First-principles data

rhombohedral Ag$_{5}$Zn (R32) was studied in r2SCAN, where its reflectance (450 nm) equals 84 %, its reflectance (550 nm) equals 91 %, its reflectance (633 nm) equals 91 % and its reflectance (650 nm) equals 91 %.
YTiAl4 (F-43m) was studied in r2SCAN, where its reflectance (450 nm) equals 57 %, its reflectance (550 nm) equals 59 %, its reflectance (633 nm) equals 58 % and its reflectance (650 nm) equals 59 %.
BaRh2Bi2 (P21/m) was studied in r2SCAN+rVV10, where its reflectance (450 nm) equals 36 %, its reflectance (550 nm) equals 49 %, its reflectance (633 nm) equals 54 % and its reflectance (650 nm) equals 55 %.
Within r2SCAN, orthorhombic Rh$_{6}$CuZn$_{5}$ (Immm) is found to have a reflectance (450 nm) of 53 %, a reflectance (550 nm) of 49 %, a reflectance (633 nm) of 48 % and a reflectance (650 nm) of 50 %.